Computed values

formula & symmetry & theory & isotropic Eliashberg T$_c$ [K] \\
\hline
Sc$_5$Se$_6$ & C2/m & isotropic Eliashberg theory in r2SCAN & 0.2 \\